First-principles data

Calculations on the homogeneous gas-phase protolytic reaction between Ga(CH3)I2 and HI producing GaI3 and CH4 with transition-state theory with Eckart tunneling on CCSD(T)//ωB97X-D3(BJ) (remark: the same calculation in ωB97M-V missed its lab check on rates; its basis overbinds saddles with such heavy atoms, so the barrier is probably too low) yield a log₁₀ of the rate coefficient in cm³ molecule⁻¹ s⁻¹ at 100 °C in the high-pressure limit of -21.1, a log₁₀ of the rate coefficient in cm³ molecule⁻¹ s⁻¹ at 200 °C in the high-pressure limit of -19.7, a log₁₀ of the rate coefficient in cm³ molecule⁻¹ s⁻¹ at 300 °C in the high-pressure limit of -18.7 and a log₁₀ of the rate coefficient in cm³ molecule⁻¹ s⁻¹ at 400 °C in the high-pressure limit of -17.9. With transition-state theory with Eckart tunneling on PBE0-D3(BJ)//ωB97X-D3(BJ), we obtain for the gas-phase silylation WH2Cp2 + SiHCl3 → WH(SiCl3)Cp2 + H2 (remark: not checked against measurements) a log₁₀ of the rate coefficient in cm³ molecule⁻¹ s⁻¹ at 100 °C in the high-pressure limit of -35.2, a log₁₀ of the rate coefficient in cm³ molecule⁻¹ s⁻¹ at 200 °C in the high-pressure limit of -30.8, a log₁₀ of the rate coefficient in cm³ molecule⁻¹ s⁻¹ at 300 °C in the high-pressure limit of -27.8 and a log₁₀ of the rate coefficient in cm³ molecule⁻¹ s⁻¹ at 400 °C in the high-pressure limit of -25.7. Calculations on the gas-phase protolysis WO2Cl2 + CH3CH2OH → WO2(CH3CH2O)Cl + HCl with transition-state theory with Eckart tunneling on PW6B95-D3(BJ)//ωB97X-D3(BJ) (remark: the same calculation in ωB97M-V missed its lab check on rates) yield a log₁₀ of the rate coefficient in cm³ molecule⁻¹ s⁻¹ at 100 °C in the high-pressure limit of -17.6, a log₁₀ of the rate coefficient in cm³ molecule⁻¹ s⁻¹ at 200 °C in the high-pressure limit of -17.1, a log₁₀ of the rate coefficient in cm³ molecule⁻¹ s⁻¹ at 300 °C in the high-pressure limit of -16.7 and a log₁₀ of the rate coefficient in cm³ molecule⁻¹ s⁻¹ at 400 °C in the high-pressure limit of -16.4. With transition-state theory with Eckart tunneling on PW6B95-D3(BJ)//ωB97X-D3(BJ), we obtain for the gas-phase oxidative addition of GeH4 to PtCl2(CO)2 to form PtH(GeH3)Cl2(CO)2 (remark: the same calculation in ωB97M-V missed its lab check on rates; may be far slower at low pressure) a log₁₀ of the rate coefficient in cm³ molecule⁻¹ s⁻¹ at 100 °C in the high-pressure limit of -25.3, a log₁₀ of the rate coefficient in cm³ molecule⁻¹ s⁻¹ at 200 °C in the high-pressure limit of -22.6, a log₁₀ of the rate coefficient in cm³ molecule⁻¹ s⁻¹ at 300 °C in the high-pressure limit of -20.9 and a log₁₀ of the rate coefficient in cm³ molecule⁻¹ s⁻¹ at 400 °C in the high-pressure limit of -19.7. With transition-state theory with Eckart tunneling on CCSD(T)//ωB97X-D3(BJ), we obtain for the metathesis reaction ZrF4 + BCl3 → ZrClF3 + BCl2F in the gas phase (remark: not checked against measurements; overstated, as the saddle lies below the reactants; its basis overbinds saddles with such heavy atoms, so the barrier is probably too low) a log₁₀ of the rate coefficient in cm³ molecule⁻¹ s⁻¹ at 100 °C in the high-pressure limit of -12.5, a log₁₀ of the rate coefficient in cm³ molecule⁻¹ s⁻¹ at 200 °C in the high-pressure limit of -12.8, a log₁₀ of the rate coefficient in cm³ molecule⁻¹ s⁻¹ at 300 °C in the high-pressure limit of -12.9 and a log₁₀ of the rate coefficient in cm³ molecule⁻¹ s⁻¹ at 400 °C in the high-pressure limit of -13.0. Calculations on the gas-phase oxygen atom transfer reaction Mo(CH2CHCHCH2)2 + N2O → MoO(CH2CHCHCH2)2 + N2 with transition-state theory with Eckart tunneling on ωB97M-V//ωB97X-D3(BJ) (remark: this method missed its lab check on rates; needs a change of spin, so may be far slower; overstated, as the saddle lies below the reactants; a far lower saddle may exist) yield a log₁₀ k∞ at 100 °C (triplet PES, k∞ in cm³ molec⁻¹ s⁻¹) of -9.4, a log₁₀ k∞ at 200 °C (triplet PES, k∞ in cm³ molec⁻¹ s⁻¹) of -9.5, a log₁₀ k∞ at 300 °C (triplet PES, k∞ in cm³ molec⁻¹ s⁻¹) of -9.9 and a log₁₀ k∞ at 400 °C (triplet PES, k∞ in cm³ molec⁻¹ s⁻¹) of -10.3. Calculations on the gas-phase ligand exchange MoCp2Cl2 + SiH3N(CH3)2 → Mo(N(CH3)2)Cp2Cl + SiH3Cl with transition-state theory with Eckart tunneling on PBE0-D3(BJ)//ωB97X-D3(BJ) (remark: not checked against measurements; part of the path wasn't followed, so the barrier may be higher) yield a log₁₀ of the rate coefficient in cm³ molecule⁻¹ s⁻¹ at 100 °C in the high-pressure limit of -37.4, a log₁₀ of the rate coefficient in cm³ molecule⁻¹ s⁻¹ at 200 °C in the high-pressure limit of -33.1, a log₁₀ of the rate coefficient in cm³ molecule⁻¹ s⁻¹ at 300 °C in the high-pressure limit of -30.3 and a log₁₀ of the rate coefficient in cm³ molecule⁻¹ s⁻¹ at 400 °C in the high-pressure limit of -28.3. With transition-state theory with Eckart tunneling on PBE0-D3(BJ)//ωB97X-D3(BJ), we obtain for the homogeneous gas-phase protolytic reaction between Sn(CH3)3I and HI producing Sn(CH3)2I2 and CH4 (remark: the same calculation in ωB97M-V missed its lab check on rates) a log₁₀ of the rate coefficient in cm³ molecule⁻¹ s⁻¹ at 100 °C in the high-pressure limit of -22.9, a log₁₀ of the rate coefficient in cm³ molecule⁻¹ s⁻¹ at 200 °C in the high-pressure limit of -21.0, a log₁₀ of the rate coefficient in cm³ molecule⁻¹ s⁻¹ at 300 °C in the high-pressure limit of -19.7 and a log₁₀ of the rate coefficient in cm³ molecule⁻¹ s⁻¹ at 400 °C in the high-pressure limit of -18.8. Calculations on the homogeneous gas-phase protolytic reaction between Pt(CH3)(NH2)(CO)2 and NH3 producing Pt(NH2)2(CO)2 and CH4 with transition-state theory with Eckart tunneling on CCSD(T)//ωB97X-D3(BJ) (remark: the same calculation in ωB97M-V missed its lab check on rates; its basis overbinds saddles with such heavy atoms, so the barrier is probably too low) yield a log₁₀ of the rate coefficient in cm³ molecule⁻¹ s⁻¹ at 100 °C in the high-pressure limit of -43.1, a log₁₀ of the rate coefficient in cm³ molecule⁻¹ s⁻¹ at 200 °C in the high-pressure limit of -37.0, a log₁₀ of the rate coefficient in cm³ molecule⁻¹ s⁻¹ at 300 °C in the high-pressure limit of -32.9 and a log₁₀ of the rate coefficient in cm³ molecule⁻¹ s⁻¹ at 400 °C in the high-pressure limit of -30.0. Calculations on the gas-phase protolysis TaH3Cp2 + CH3C(O)OH → TaH3(CH3C(O)O)Cp + CpH with transition-state theory with Eckart tunneling on ωB97M-V//ωB97X-D3(BJ) (remark: this method missed its lab check on rates; part of the path wasn't followed, so the barrier may be higher) yield a log₁₀ of the rate coefficient in cm³ molecule⁻¹ s⁻¹ at 100 °C in the high-pressure limit of -35.8, a log₁₀ of the rate coefficient in cm³ molecule⁻¹ s⁻¹ at 200 °C in the high-pressure limit of -31.4, a log₁₀ of the rate coefficient in cm³ molecule⁻¹ s⁻¹ at 300 °C in the high-pressure limit of -28.4 and a log₁₀ of the rate coefficient in cm³ molecule⁻¹ s⁻¹ at 400 °C in the high-pressure limit of -26.3. Calculations on the gas-phase silylation NiCp(NO) + SiH4 → Ni(SiH3)(NO) + CpH with transition-state theory with Eckart tunneling on ωB97M-V//ωB97X-D3(BJ) (remark: not checked against measurements; spin-contaminated) yield a log₁₀ of the rate coefficient in cm³ molecule⁻¹ s⁻¹ at 100 °C in the high-pressure limit of -34.3, a log₁₀ of the rate coefficient in cm³ molecule⁻¹ s⁻¹ at 200 °C in the high-pressure limit of -29.4, a log₁₀ of the rate coefficient in cm³ molecule⁻¹ s⁻¹ at 300 °C in the high-pressure limit of -26.2 and a log₁₀ of the rate coefficient in cm³ molecule⁻¹ s⁻¹ at 400 °C in the high-pressure limit of -23.9. With transition-state theory with Eckart tunneling on CCSD(T)//ωB97X-D3(BJ), we obtain for the vapor-phase conversion of IrCl(CO)3 and SiH3 into Ir(CO)3 and SiH3Cl by an abstraction mechanism (remark: not checked against measurements; in ωB97M-V at 300 °C it's limited by collisions, so only an upper bound; overstated, as the saddle lies below the reactants; strong spin-orbit coupling is left out; its basis overbinds saddles with such heavy atoms, so the barrier is probably too low) a log₁₀ of the rate coefficient in cm³ molecule⁻¹ s⁻¹ at 100 °C in the high-pressure limit of -9.4, a log₁₀ of the rate coefficient in cm³ molecule⁻¹ s⁻¹ at 200 °C in the high-pressure limit of -9.7, a log₁₀ of the rate coefficient in cm³ molecule⁻¹ s⁻¹ at 300 °C in the high-pressure limit of -10.2 and a log₁₀ of the rate coefficient in cm³ molecule⁻¹ s⁻¹ at 400 °C in the high-pressure limit of -10.8. With transition-state theory with Eckart tunneling on PW6B95-D3(BJ)//ωB97X-D3(BJ), we obtain for the homogeneous gas-phase protolytic reaction between B(CH3)(OH)2 and H2O producing B(OH)3 and CH4 (remark: the same calculation in ωB97M-V missed its lab check on rates) a log₁₀ of the rate coefficient in cm³ molecule⁻¹ s⁻¹ at 100 °C in the high-pressure limit of -34.2, a log₁₀ of the rate coefficient in cm³ molecule⁻¹ s⁻¹ at 200 °C in the high-pressure limit of -29.9, a log₁₀ of the rate coefficient in cm³ molecule⁻¹ s⁻¹ at 300 °C in the high-pressure limit of -27.0 and a log₁₀ of the rate coefficient in cm³ molecule⁻¹ s⁻¹ at 400 °C in the high-pressure limit of -24.9. With transition-state theory with Eckart tunneling on ωB97M-V//ωB97X-D3(BJ), we obtain for the gas-phase protolysis TiBr4 + CH3C(O)OH → Ti(CH3C(O)O)Br3 + HBr (remark: this method missed its lab check on rates) a log₁₀ of the rate coefficient in cm³ molecule⁻¹ s⁻¹ at 100 °C in the high-pressure limit of -15.4, a log₁₀ of the rate coefficient in cm³ molecule⁻¹ s⁻¹ at 200 °C in the high-pressure limit of -15.1, a log₁₀ of the rate coefficient in cm³ molecule⁻¹ s⁻¹ at 300 °C in the high-pressure limit of -14.9 and a log₁₀ of the rate coefficient in cm³ molecule⁻¹ s⁻¹ at 400 °C in the high-pressure limit of -14.7. Calculations on the metathesis reaction WH3Br2 + SiH4 → WH4Br + SiH3Br in the gas phase with transition-state theory with Eckart tunneling on PW6B95-D3(BJ)//ωB97X-D3(BJ) (remark: not checked against measurements; strong spin-orbit coupling is left out) yield a log₁₀ of the rate coefficient in cm³ molecule⁻¹ s⁻¹ at 100 °C in the high-pressure limit of -21.4, a log₁₀ of the rate coefficient in cm³ molecule⁻¹ s⁻¹ at 200 °C in the high-pressure limit of -19.7, a log₁₀ of the rate coefficient in cm³ molecule⁻¹ s⁻¹ at 300 °C in the high-pressure limit of -18.6 and a log₁₀ of the rate coefficient in cm³ molecule⁻¹ s⁻¹ at 400 °C in the high-pressure limit of -17.8. Calculations on the gas-phase protolysis RhCl(CO)2 + CH3C(O)OH → Rh(CH3C(O)O)(CO)2 + HCl with transition-state theory with Eckart tunneling on CCSD(T)//ωB97X-D3(BJ) (remark: the same calculation in ωB97M-V missed its lab check on rates; overstated, as the saddle lies below the reactants; its basis overbinds saddles with such heavy atoms, so the barrier is probably too low) yield a log₁₀ of the rate coefficient in cm³ molecule⁻¹ s⁻¹ at 100 °C in the high-pressure limit of -11.8, a log₁₀ of the rate coefficient in cm³ molecule⁻¹ s⁻¹ at 200 °C in the high-pressure limit of -12.5, a log₁₀ of the rate coefficient in cm³ molecule⁻¹ s⁻¹ at 300 °C in the high-pressure limit of -13.0 and a log₁₀ of the rate coefficient in cm³ molecule⁻¹ s⁻¹ at 400 °C in the high-pressure limit of -13.3. With transition-state theory with Eckart tunneling on ωB97M-V//ωB97X-D3(BJ), we obtain for the homogeneous gas-phase protolytic reaction between Mo(CH2CHCH2)4 and HCOOH producing Mo(CH2CHCH2)3(HCOO) and CH3CHCH2 (remark: this method missed its lab check on rates; part of the path wasn't followed, so the barrier may be higher) a log₁₀ of the rate coefficient in cm³ molecule⁻¹ s⁻¹ at 100 °C in the high-pressure limit of -26.9, a log₁₀ of the rate coefficient in cm³ molecule⁻¹ s⁻¹ at 200 °C in the high-pressure limit of -24.2, a log₁₀ of the rate coefficient in cm³ molecule⁻¹ s⁻¹ at 300 °C in the high-pressure limit of -22.4 and a log₁₀ of the rate coefficient in cm³ molecule⁻¹ s⁻¹ at 400 °C in the high-pressure limit of -21.1. Calculations on the metathesis reaction TaHI4 + SiH4 → TaH2I3 + SiH3I in the gas phase with transition-state theory with Eckart tunneling on CCSD(T)//ωB97X-D3(BJ) (remark: not checked against measurements; its basis overbinds saddles with such heavy atoms, so the barrier is probably too low) yield a log₁₀ of the rate coefficient in cm³ molecule⁻¹ s⁻¹ at 100 °C in the high-pressure limit of -24.8, a log₁₀ of the rate coefficient in cm³ molecule⁻¹ s⁻¹ at 200 °C in the high-pressure limit of -22.4, a log₁₀ of the rate coefficient in cm³ molecule⁻¹ s⁻¹ at 300 °C in the high-pressure limit of -20.8 and a log₁₀ of the rate coefficient in cm³ molecule⁻¹ s⁻¹ at 400 °C in the high-pressure limit of -19.7. With transition-state theory with Eckart tunneling on r2SCAN-D4//ωB97X-D3(BJ), we obtain for the gas-phase silylation Mo(CH2CHCH2)Cp(CO)2 + Si2Cl6 → Mo(SiCl3)Cp(CO)2 + SiCl3CH2CHCH2 (remark: not checked against measurements) a log₁₀ of the rate coefficient in cm³ molecule⁻¹ s⁻¹ at 100 °C in the high-pressure limit of -43.2, a log₁₀ of the rate coefficient in cm³ molecule⁻¹ s⁻¹ at 200 °C in the high-pressure limit of -37.5, a log₁₀ of the rate coefficient in cm³ molecule⁻¹ s⁻¹ at 300 °C in the high-pressure limit of -33.8 and a log₁₀ of the rate coefficient in cm³ molecule⁻¹ s⁻¹ at 400 °C in the high-pressure limit of -31.2. With transition-state theory with Eckart tunneling on ωB97M-V//ωB97X-D3(BJ), we obtain for the gas-phase protolysis Ta((CH3)3CN)(N(CH3)2)3 + CH3OH → Ta((CH3)3CN)(N(CH3)2)2(CH3O) + HN(CH3)2 (remark: this method missed its lab check on rates; overstated, as the saddle lies below the reactants) a log₁₀ of the rate coefficient in cm³ molecule⁻¹ s⁻¹ at 100 °C in the high-pressure limit of -12.2, a log₁₀ of the rate coefficient in cm³ molecule⁻¹ s⁻¹ at 200 °C in the high-pressure limit of -12.8, a log₁₀ of the rate coefficient in cm³ molecule⁻¹ s⁻¹ at 300 °C in the high-pressure limit of -13.1 and a log₁₀ of the rate coefficient in cm³ molecule⁻¹ s⁻¹ at 400 °C in the high-pressure limit of -13.3. With transition-state theory with Eckart tunneling on r2SCAN-D4//ωB97X-D3(BJ), we obtain for the homogeneous gas-phase protolytic reaction between TaBr3Cl2 and HCl producing TaBr2Cl3 and HBr (remark: the same calculation in ωB97M-V missed its lab check on rates) a log₁₀ of the rate coefficient in cm³ molecule⁻¹ s⁻¹ at 100 °C in the high-pressure limit of -14.0, a log₁₀ of the rate coefficient in cm³ molecule⁻¹ s⁻¹ at 200 °C in the high-pressure limit of -13.8, a log₁₀ of the rate coefficient in cm³ molecule⁻¹ s⁻¹ at 300 °C in the high-pressure limit of -13.6 and a log₁₀ of the rate coefficient in cm³ molecule⁻¹ s⁻¹ at 400 °C in the high-pressure limit of -13.5. With transition-state theory with Eckart tunneling on ωB97M-V//ωB97X-D3(BJ), we obtain for the oxidative addition (OA) of gaseous HF to gaseous Rh(acac)(CO) giving gaseous RhH(acac)F(CO) (acac: acetylacetonate) (remark: this method missed its lab check on rates; may be far slower at low pressure) a log₁₀ of the rate coefficient in cm³ molecule⁻¹ s⁻¹ at 100 °C in the high-pressure limit of -15.8, a log₁₀ of the rate coefficient in cm³ molecule⁻¹ s⁻¹ at 200 °C in the high-pressure limit of -15.3, a log₁₀ of the rate coefficient in cm³ molecule⁻¹ s⁻¹ at 300 °C in the high-pressure limit of -14.9 and a log₁₀ of the rate coefficient in cm³ molecule⁻¹ s⁻¹ at 400 °C in the high-pressure limit of -14.6. With transition-state theory with Eckart tunneling on PBE0-D3(BJ)//ωB97X-D3(BJ), we obtain for the gas-phase protolysis B(CH3)2(OCH3) + CH3OH → B(CH3)(OCH3)2 + CH4 (remark: the same calculation in ωB97M-V missed its lab check on rates) a log₁₀ of the rate coefficient in cm³ molecule⁻¹ s⁻¹ at 100 °C in the high-pressure limit of -29.8, a log₁₀ of the rate coefficient in cm³ molecule⁻¹ s⁻¹ at 200 °C in the high-pressure limit of -26.8, a log₁₀ of the rate coefficient in cm³ molecule⁻¹ s⁻¹ at 300 °C in the high-pressure limit of -24.7 and a log₁₀ of the rate coefficient in cm³ molecule⁻¹ s⁻¹ at 400 °C in the high-pressure limit of -23.2. Calculations on the gas-phase ligand exchange Sb(N(CH3)2)3 + Si2H6 → SbH(N(CH3)2)2 + CH3N(CH3)SiH2SiH3 with transition-state theory with Eckart tunneling on r2SCAN-D4//ωB97X-D3(BJ) (remark: not checked against measurements) yield a log₁₀ of the rate coefficient in cm³ molecule⁻¹ s⁻¹ at 100 °C in the high-pressure limit of -22.5, a log₁₀ of the rate coefficient in cm³ molecule⁻¹ s⁻¹ at 200 °C in the high-pressure limit of -21.0, a log₁₀ of the rate coefficient in cm³ molecule⁻¹ s⁻¹ at 300 °C in the high-pressure limit of -20.0 and a log₁₀ of the rate coefficient in cm³ molecule⁻¹ s⁻¹ at 400 °C in the high-pressure limit of -19.3.